Relaxed structures from a DFT study of interstitial H at the threading edge (a-type) dislocation in AlN (P63mc)

They can include metastable forms and reference structures, such as a clean host or a free molecule. Learned potentials proposed many of the starting structures, and made any amorphous part.

The defect in the perfect supercell (Al336HN336, net moment 1 μB), relaxed in r2SCAN:
673
Lattice="17.088 -18.8346 0 20.1949 18.8346 0 0 0 9.9566" pbc="T T T"
N 17.094 -17.037 1.887
N 15.537 -14.348 1.883
N 18.643 -14.348 1.885
N 21.75 -14.349 1.885
N 10.874 -11.658 1.885
N 13.982 -11.658 1.885
N 17.09 -11.658 1.885
N 20.196 -11.658 1.885
N 23.303 -11.659 1.885
N 9.321 -8.968 1.885
N 12.428 -8.967 1.885
N 15.535 -8.967 1.885
N 18.642 -8.967 1.885
N 21.749 -8.968 1.885
N 24.856 -8.969 1.885
N 7.768 -6.277 1.885
N 10.875 -6.277 1.885
N 13.982 -6.277 1.884
N 17.089 -6.277 1.884
N 20.196 -6.277 1.885
N 23.302 -6.278 1.885
N 26.409 -6.278 1.885
N 29.516 -6.279 1.885
N 6.215 -3.587 1.885
N 9.322 -3.587 1.885
N 12.428 -3.587 1.884
N 15.535 -3.587 1.884
N 18.642 -3.587 1.884
N 21.749 -3.587 1.885
N 24.855 -3.587 1.885
N 27.962 -3.588 1.885
N 31.069 -3.59 1.883
N 1.557 -0.896 1.883
N 4.663 -0.896 1.885
N 7.769 -0.896 1.885
N 10.875 -0.896 1.884
N 13.982 -0.896 1.884
N 17.088 -0.896 1.884
N 20.195 -0.896 1.885
N 23.302 -0.896 1.885
N 26.408 -0.896 1.885
N 29.514 -0.896 1.883
N 32.621 -0.898 1.89
N 35.733 -0.898 1.89
N 3.109 1.795 1.885
N 6.215 1.795 1.885
N 9.322 1.794 1.885
N 12.428 1.794 1.885
N 15.535 1.794 1.885
N 18.642 1.794 1.885
N 21.748 1.794 1.885
N 24.855 1.794 1.885
N 27.961 1.794 1.885
N 31.065 1.797 1.888
N 34.177 1.798 1.89
N 7.768 4.485 1.885
N 10.875 4.485 1.885
N 13.982 4.485 1.885
N 17.088 4.485 1.885
N 20.195 4.485 1.885
N 23.302 4.485 1.885
N 26.409 4.485 1.885
N 29.515 4.486 1.885
N 32.622 4.487 1.883
N 9.321 7.175 1.885
N 12.428 7.175 1.885
N 15.535 7.175 1.885
N 18.642 7.175 1.885
N 21.749 7.175 1.885
N 24.856 7.175 1.885
N 27.962 7.176 1.885
N 10.874 9.866 1.885
N 13.981 9.865 1.885
N 17.089 9.865 1.885
N 20.196 9.865 1.885
N 23.303 9.866 1.885
N 26.409 9.866 1.885
N 15.535 12.555 1.885
N 18.643 12.555 1.885
N 21.75 12.556 1.885
N 24.856 12.557 1.885
N 17.089 15.242 1.888
N 20.197 15.245 1.883
N 23.303 15.247 1.885
Al 13.982 -15.24 2.472
Al 17.09 -15.244 2.476
Al 20.196 -15.246 2.474
Al 12.428 -12.554 2.474
Al 15.536 -12.554 2.474
Al 18.643 -12.555 2.474
Al 21.749 -12.556 2.474
Al 10.875 -9.864 2.474
Al 13.982 -9.864 2.474
Al 17.089 -9.864 2.474
Al 20.196 -9.864 2.474
Al 23.302 -9.865 2.474
Al 26.409 -9.866 2.474
Al 9.322 -7.174 2.474
Al 12.428 -7.174 2.474
Al 15.535 -7.174 2.474
Al 18.642 -7.174 2.474
Al 21.749 -7.174 2.474
Al 24.855 -7.175 2.474
Al 27.962 -7.175 2.474
Al 4.662 -4.484 2.474
Al 7.768 -4.484 2.474
Al 10.875 -4.484 2.474
Al 13.982 -4.483 2.474
Al 17.088 -4.483 2.474
Al 20.195 -4.484 2.474
Al 23.302 -4.484 2.474
Al 26.408 -4.484 2.474
Al 29.515 -4.485 2.474
Al 3.11 -1.794 2.474
Al 6.216 -1.793 2.474
Al 9.322 -1.793 2.474
Al 12.428 -1.793 2.474
Al 15.535 -1.793 2.474
Al 18.642 -1.793 2.474
Al 21.748 -1.793 2.474
Al 24.855 -1.793 2.474
Al 27.961 -1.794 2.474
Al 31.065 -1.796 2.472
Al 34.177 -1.797 2.471
Al 1.557 0.897 2.476
Al 4.662 0.897 2.474
Al 7.769 0.897 2.474
Al 10.875 0.898 2.474
Al 13.982 0.898 2.474
Al 17.088 0.898 2.474
Al 20.195 0.898 2.474
Al 23.302 0.897 2.474
Al 26.408 0.897 2.474
Al 29.514 0.897 2.476
Al 32.62 0.899 2.471
Al 35.734 0.899 2.471
Al 6.215 3.588 2.474
Al 9.322 3.588 2.474
Al 12.428 3.588 2.474
Al 15.535 3.588 2.474
Al 18.642 3.588 2.474
Al 21.749 3.588 2.474
Al 24.855 3.588 2.474
Al 27.962 3.588 2.475
Al 31.069 3.591 2.476
Al 7.768 6.279 2.474
Al 10.875 6.278 2.474
Al 13.982 6.279 2.474
Al 17.089 6.279 2.474
Al 20.195 6.278 2.474
Al 23.302 6.278 2.474
Al 26.409 6.279 2.474
Al 29.516 6.28 2.474
Al 12.428 8.969 2.474
Al 15.535 8.969 2.474
Al 18.642 8.969 2.474
Al 21.749 8.969 2.474
Al 24.856 8.969 2.474
Al 27.963 8.97 2.474
Al 13.981 11.659 2.474
Al 17.089 11.659 2.475
Al 20.196 11.659 2.474
Al 23.303 11.659 2.474
Al 26.41 11.66 2.474
Al 15.534 14.348 2.476
Al 18.644 14.348 2.476
Al 21.751 14.349 2.474
Al 20.201 17.038 2.472
N 13.982 -15.238 4.368
N 17.089 -15.246 4.376
N 20.196 -15.246 4.374
N 12.428 -12.553 4.373
N 15.536 -12.553 4.373
N 18.642 -12.555 4.374
N 21.749 -12.556 4.374
N 10.875 -9.864 4.374
N 13.982 -9.864 4.373
N 17.089 -9.864 4.374
N 20.196 -9.865 4.374
N 23.302 -9.865 4.374
N 26.409 -9.866 4.374
N 9.322 -7.174 4.374
N 12.428 -7.174 4.374
N 15.535 -7.174 4.374
N 18.642 -7.174 4.374
N 21.749 -7.174 4.374
N 24.855 -7.175 4.374
N 27.962 -7.176 4.374
N 4.662 -4.485 4.374
N 7.769 -4.484 4.374
N 10.875 -4.484 4.373
N 13.982 -4.483 4.373
N 17.088 -4.483 4.373
N 20.195 -4.484 4.374
N 23.302 -4.484 4.374
N 26.408 -4.485 4.374
N 29.514 -4.486 4.373
N 3.11 -1.794 4.373
N 6.216 -1.793 4.374
N 9.322 -1.793 4.374
N 12.428 -1.793 4.373
N 15.535 -1.793 4.373
N 18.642 -1.793 4.374
N 21.748 -1.793 4.374
N 24.855 -1.793 4.374
N 27.96 -1.794 4.373
N 31.063 -1.797 4.368
N 34.177 -1.794 4.368
N 1.555 0.897 4.376
N 4.662 0.897 4.374
N 7.768 0.897 4.374
N 10.875 0.898 4.374
N 13.982 0.898 4.374
N 17.088 0.898 4.374
N 20.195 0.897 4.374
N 23.302 0.897 4.374
N 26.409 0.897 4.374
N 29.516 0.897 4.376
N 32.622 0.898 4.368
N 35.731 0.898 4.368
N 6.215 3.588 4.374
N 9.322 3.588 4.374
N 12.428 3.588 4.374
N 15.535 3.588 4.374
N 18.642 3.588 4.374
N 21.749 3.588 4.374
N 24.856 3.588 4.374
N 27.963 3.588 4.374
N 31.07 3.589 4.376
N 7.768 6.279 4.374
N 10.875 6.279 4.374
N 13.982 6.279 4.374
N 17.089 6.279 4.374
N 20.195 6.278 4.374
N 23.302 6.278 4.374
N 26.409 6.279 4.374
N 29.516 6.279 4.374
N 12.428 8.969 4.374
N 15.535 8.969 4.374
N 18.642 8.969 4.374
N 21.749 8.969 4.374
N 24.856 8.969 4.374
N 27.963 8.97 4.374
N 13.981 11.66 4.374
N 17.089 11.66 4.374
N 20.196 11.659 4.374
N 23.303 11.659 4.374
N 26.41 11.66 4.374
N 21.751 14.349 4.373
N 15.535 14.351 4.376
N 18.643 14.351 4.376
N 20.203 17.037 4.368
Al 32.618 -0.899 4.947
Al 35.736 -0.899 4.947
Al 34.177 1.8 4.947
Al 17.087 -17.041 4.965
Al 15.536 -14.347 4.963
Al 18.642 -14.349 4.964
Al 21.749 -14.35 4.963
Al 10.874 -11.657 4.963
Al 13.982 -11.657 4.963
Al 17.089 -11.657 4.963
Al 20.196 -11.659 4.963
Al 23.303 -11.659 4.963
Al 9.321 -8.968 4.963
Al 12.428 -8.967 4.963
Al 15.535 -8.967 4.963
Al 18.642 -8.967 4.963
Al 21.749 -8.968 4.963
Al 24.856 -8.969 4.963
Al 7.768 -6.277 4.963
Al 10.875 -6.277 4.963
Al 13.982 -6.277 4.963
Al 17.089 -6.277 4.963
Al 20.195 -6.277 4.963
Al 23.302 -6.278 4.963
Al 26.409 -6.278 4.963
Al 29.515 -6.279 4.963
Al 6.215 -3.587 4.963
Al 9.322 -3.587 4.963
Al 12.428 -3.587 4.963
Al 15.535 -3.587 4.963
Al 18.642 -3.587 4.963
Al 21.748 -3.587 4.963
Al 24.855 -3.587 4.963
Al 27.961 -3.588 4.963
Al 31.068 -3.589 4.963
Al 1.557 -0.897 4.963
Al 4.663 -0.896 4.963
Al 7.769 -0.896 4.963
Al 10.875 -0.896 4.963
Al 13.982 -0.896 4.963
Al 17.088 -0.896 4.963
Al 20.195 -0.896 4.963
Al 23.302 -0.896 4.963
Al 26.408 -0.897 4.963
Al 29.514 -0.898 4.963
Al 3.108 1.794 4.964
Al 6.215 1.794 4.963
Al 9.322 1.794 4.963
Al 12.428 1.794 4.963
Al 15.535 1.794 4.963
Al 18.642 1.794 4.963
Al 21.749 1.794 4.963
Al 24.855 1.794 4.963
Al 27.963 1.794 4.964
Al 31.071 1.793 4.966
Al 7.768 4.485 4.963
Al 10.875 4.485 4.963
Al 13.982 4.485 4.963
Al 17.088 4.485 4.963
Al 20.195 4.485 4.963
Al 23.302 4.485 4.963
Al 26.409 4.485 4.963
Al 29.516 4.485 4.964
Al 32.623 4.488 4.963
Al 9.321 7.175 4.963
Al 12.428 7.175 4.963
Al 15.535 7.175 4.963
Al 18.642 7.175 4.963
Al 21.749 7.175 4.963
Al 24.856 7.175 4.963
Al 27.963 7.176 4.963
Al 10.874 9.866 4.963
Al 13.982 9.866 4.963
Al 17.089 9.866 4.963
Al 20.196 9.866 4.963
Al 23.303 9.865 4.963
Al 26.41 9.866 4.963
Al 15.535 12.557 4.964
Al 18.642 12.556 4.964
Al 21.75 12.556 4.963
Al 24.857 12.556 4.963
Al 17.089 15.249 4.966
Al 20.198 15.246 4.963
Al 23.304 15.247 4.963
N 32.597 -0.912 6.837
N 35.757 -0.911 6.837
N 34.177 1.825 6.837
N 17.084 -17.043 6.866
N 15.538 -14.343 6.863
N 18.642 -14.35 6.864
N 21.749 -14.35 6.863
N 10.874 -11.657 6.863
N 13.982 -11.656 6.863
N 17.09 -11.656 6.863
N 20.196 -11.659 6.863
N 23.303 -11.659 6.863
N 9.321 -8.967 6.863
N 12.428 -8.967 6.863
N 15.536 -8.967 6.863
N 18.643 -8.967 6.863
N 21.749 -8.968 6.863
N 24.856 -8.969 6.863
N 7.768 -6.277 6.863
N 10.875 -6.277 6.863
N 13.982 -6.277 6.863
N 17.089 -6.277 6.863
N 20.196 -6.277 6.863
N 23.302 -6.278 6.863
N 26.409 -6.278 6.863
N 29.515 -6.28 6.863
N 6.216 -3.587 6.863
N 9.322 -3.587 6.863
N 12.428 -3.587 6.863
N 15.535 -3.587 6.863
N 18.642 -3.587 6.863
N 21.748 -3.587 6.863
N 24.855 -3.587 6.863
N 27.961 -3.588 6.863
N 31.065 -3.592 6.863
N 1.561 -0.898 6.863
N 4.664 -0.896 6.863
N 7.769 -0.896 6.863
N 10.875 -0.896 6.863
N 13.982 -0.896 6.863
N 17.088 -0.896 6.863
N 20.195 -0.896 6.863
N 23.301 -0.896 6.863
N 26.407 -0.896 6.863
N 29.51 -0.898 6.863
N 3.107 1.794 6.864
N 6.215 1.794 6.863
N 9.322 1.794 6.863
N 12.428 1.794 6.863
N 15.535 1.794 6.863
N 18.642 1.794 6.863
N 21.749 1.794 6.863
N 24.856 1.794 6.863
N 27.963 1.794 6.864
N 31.075 1.791 6.866
N 7.768 4.485 6.863
N 10.875 4.485 6.863
N 13.982 4.485 6.863
N 17.088 4.485 6.863
N 20.195 4.485 6.863
N 23.302 4.485 6.863
N 26.409 4.485 6.863
N 29.517 4.485 6.864
N 32.621 4.491 6.863
N 9.321 7.175 6.863
N 12.428 7.175 6.863
N 15.535 7.175 6.863
N 18.642 7.175 6.863
N 21.749 7.175 6.863
N 24.856 7.175 6.863
N 27.963 7.176 6.863
N 10.874 9.865 6.863
N 13.982 9.866 6.863
N 17.089 9.866 6.863
N 20.196 9.866 6.863
N 23.303 9.865 6.863
N 26.409 9.866 6.863
N 15.535 12.557 6.864
N 18.642 12.557 6.864
N 21.75 12.555 6.863
N 24.857 12.556 6.863
N 20.2 15.242 6.863
N 23.305 15.246 6.863
N 17.089 15.254 6.866
Al 13.982 -15.235 7.449
Al 31.06 -1.799 7.45
Al 34.177 -1.776 7.449
Al 32.639 0.889 7.449
Al 35.715 0.889 7.449
Al 20.206 17.035 7.449
Al 17.087 -15.248 7.451
Al 20.196 -15.246 7.452
Al 12.427 -12.552 7.452
Al 15.537 -12.552 7.452
Al 18.642 -12.555 7.452
Al 21.749 -12.556 7.452
Al 10.874 -9.864 7.452
Al 13.982 -9.863 7.452
Al 17.089 -9.863 7.452
Al 20.196 -9.865 7.452
Al 23.302 -9.865 7.452
Al 26.409 -9.866 7.452
Al 9.322 -7.174 7.452
Al 12.428 -7.174 7.452
Al 15.535 -7.173 7.452
Al 18.642 -7.174 7.452
Al 21.749 -7.174 7.452
Al 24.855 -7.175 7.452
Al 27.962 -7.176 7.452
Al 4.663 -4.485 7.452
Al 7.769 -4.484 7.452
Al 10.875 -4.484 7.452
Al 13.982 -4.483 7.452
Al 17.088 -4.483 7.452
Al 20.195 -4.484 7.452
Al 23.302 -4.484 7.452
Al 26.408 -4.485 7.452
Al 29.513 -4.487 7.452
Al 3.112 -1.794 7.452
Al 6.216 -1.793 7.452
Al 9.322 -1.793 7.452
Al 12.428 -1.793 7.452
Al 15.535 -1.793 7.452
Al 18.642 -1.793 7.452
Al 21.748 -1.793 7.452
Al 24.854 -1.793 7.452
Al 27.959 -1.794 7.452
Al 1.552 0.897 7.451
Al 4.661 0.897 7.452
Al 7.768 0.898 7.452
Al 10.875 0.898 7.452
Al 13.982 0.898 7.452
Al 17.088 0.898 7.452
Al 20.195 0.897 7.452
Al 23.302 0.898 7.452
Al 26.409 0.897 7.452
Al 29.518 0.897 7.452
Al 6.215 3.588 7.452
Al 9.322 3.588 7.452
Al 12.428 3.588 7.452
Al 15.535 3.588 7.452
Al 18.642 3.588 7.452
Al 21.749 3.588 7.452
Al 24.856 3.588 7.452
Al 27.963 3.588 7.453
Al 31.071 3.587 7.452
Al 7.768 6.279 7.452
Al 10.875 6.279 7.452
Al 13.982 6.279 7.452
Al 17.089 6.279 7.452
Al 20.195 6.278 7.452
Al 23.302 6.278 7.452
Al 26.409 6.279 7.452
Al 29.516 6.279 7.452
Al 12.428 8.969 7.452
Al 15.535 8.969 7.452
Al 18.642 8.969 7.452
Al 21.749 8.969 7.452
Al 24.856 8.969 7.452
Al 27.963 8.97 7.452
Al 13.982 11.66 7.452
Al 17.089 11.66 7.453
Al 20.196 11.66 7.452
Al 23.304 11.659 7.452
Al 26.41 11.66 7.452
Al 21.752 14.347 7.452
Al 15.536 14.353 7.452
Al 18.642 14.353 7.452
H 34.178 0.001 8.234
N 13.982 -15.244 9.351
N 17.091 -15.242 9.352
N 20.197 -15.246 9.353
N 12.428 -12.553 9.352
N 15.536 -12.553 9.352
N 18.643 -12.554 9.352
N 21.749 -12.555 9.352
N 10.875 -9.864 9.352
N 13.982 -9.864 9.352
N 17.089 -9.864 9.352
N 20.196 -9.864 9.352
N 23.302 -9.865 9.352
N 26.409 -9.866 9.352
N 9.322 -7.174 9.352
N 12.428 -7.174 9.352
N 15.535 -7.173 9.352
N 18.642 -7.174 9.352
N 21.749 -7.174 9.352
N 24.855 -7.175 9.352
N 27.962 -7.175 9.352
N 4.662 -4.485 9.352
N 7.769 -4.484 9.352
N 10.875 -4.484 9.352
N 13.982 -4.483 9.352
N 17.088 -4.483 9.352
N 20.195 -4.484 9.352
N 23.302 -4.484 9.352
N 26.408 -4.485 9.352
N 29.514 -4.486 9.352
N 3.11 -1.794 9.352
N 6.216 -1.794 9.352
N 9.322 -1.793 9.352
N 12.428 -1.793 9.352
N 15.535 -1.793 9.352
N 18.642 -1.793 9.352
N 21.748 -1.793 9.352
N 24.854 -1.794 9.352
N 27.96 -1.794 9.352
N 31.068 -1.795 9.352
N 34.177 -1.809 9.372
N 1.559 0.898 9.352
N 4.663 0.897 9.352
N 7.769 0.897 9.352
N 10.875 0.898 9.352
N 13.982 0.898 9.352
N 17.088 0.898 9.352
N 20.195 0.898 9.352
N 23.302 0.897 9.352
N 26.407 0.897 9.352
N 29.512 0.898 9.352
N 32.61 0.905 9.372
N 35.744 0.905 9.372
N 6.215 3.588 9.352
N 9.322 3.588 9.352
N 12.428 3.588 9.352
N 15.535 3.588 9.352
N 18.642 3.588 9.352
N 21.749 3.588 9.352
N 24.855 3.588 9.352
N 27.962 3.589 9.353
N 31.067 3.592 9.352
N 7.768 6.279 9.352
N 10.875 6.278 9.352
N 13.982 6.279 9.352
N 17.089 6.279 9.352
N 20.195 6.278 9.352
N 23.302 6.278 9.352
N 26.409 6.279 9.352
N 29.516 6.281 9.352
N 12.428 8.969 9.352
N 15.535 8.969 9.352
N 18.642 8.969 9.352
N 21.749 8.969 9.352
N 24.856 8.969 9.352
N 27.963 8.97 9.352
N 13.98 11.658 9.352
N 17.089 11.659 9.353
N 20.197 11.658 9.352
N 23.304 11.659 9.352
N 26.41 11.66 9.352
N 15.533 14.347 9.352
N 18.644 14.346 9.352
N 21.751 14.349 9.352
N 20.198 17.04 9.351
Al 17.103 -17.032 9.946
Al 15.537 -14.347 9.94
Al 18.644 -14.347 9.942
Al 21.75 -14.349 9.942
Al 10.874 -11.657 9.941
Al 13.982 -11.657 9.941
Al 17.089 -11.657 9.941
Al 20.196 -11.658 9.941
Al 23.303 -11.659 9.941
Al 9.321 -8.968 9.941
Al 12.428 -8.967 9.941
Al 15.535 -8.967 9.941
Al 18.642 -8.967 9.941
Al 21.749 -8.968 9.941
Al 24.856 -8.969 9.941
Al 7.768 -6.277 9.941
Al 10.875 -6.277 9.941
Al 13.982 -6.277 9.941
Al 17.089 -6.277 9.941
Al 20.195 -6.277 9.941
Al 23.302 -6.278 9.941
Al 26.409 -6.278 9.941
Al 29.515 -6.279 9.942
Al 6.215 -3.587 9.941
Al 9.322 -3.587 9.941
Al 12.428 -3.587 9.941
Al 15.535 -3.587 9.941
Al 18.642 -3.587 9.941
Al 21.748 -3.587 9.941
Al 24.855 -3.587 9.941
Al 27.961 -3.588 9.941
Al 31.069 -3.59 9.941
Al 1.558 -0.896 9.94
Al 4.663 -0.897 9.941
Al 7.769 -0.896 9.941
Al 10.875 -0.896 9.941
Al 13.982 -0.896 9.941
Al 17.088 -0.896 9.941
Al 20.195 -0.896 9.941
Al 23.301 -0.896 9.941
Al 26.408 -0.897 9.942
Al 29.513 -0.896 9.94
Al 3.111 1.795 9.942
Al 6.216 1.794 9.941
Al 9.322 1.794 9.941
Al 12.428 1.794 9.941
Al 15.535 1.794 9.941
Al 18.642 1.794 9.941
Al 21.748 1.794 9.941
Al 24.855 1.794 9.942
Al 27.959 1.795 9.942
Al 31.056 1.803 9.946
Al 7.768 4.485 9.941
Al 10.875 4.485 9.941
Al 13.982 4.485 9.941
Al 17.088 4.485 9.941
Al 20.195 4.485 9.941
Al 23.302 4.485 9.941
Al 26.409 4.485 9.942
Al 29.514 4.488 9.942
Al 32.622 4.488 9.94
Al 9.321 7.175 9.941
Al 12.428 7.175 9.941
Al 15.535 7.175 9.941
Al 18.642 7.175 9.941
Al 21.749 7.175 9.941
Al 24.856 7.175 9.942
Al 27.962 7.177 9.941
Al 10.874 9.866 9.941
Al 13.981 9.865 9.941
Al 17.089 9.865 9.942
Al 20.196 9.865 9.942
Al 23.303 9.865 9.941
Al 26.409 9.866 9.941
Al 15.534 12.553 9.942
Al 18.644 12.553 9.942
Al 21.75 12.555 9.941
Al 24.857 12.556 9.941
Al 17.089 15.231 9.946
Al 20.197 15.245 9.94
Al 23.304 15.247 9.941
Al 32.616 -0.9 9.952
Al 35.738 -0.9 9.952
Al 34.177 1.803 9.952
